[r2SCAN+rVV10//rev-vdW-DF2] the reaction HCOOH* → HCOO* + H* on Ru(10-15) (remark: not checked against measurements): reaction energy (each species adsorbed separately) = -1.32 eV
[rev-vdW-DF2] the reaction CHCCHCHCHO* → CHCCHCHCO* + H* on Mo(110) (remark: not checked against measurements): reaction energy (each species adsorbed separately) = -0.62 eV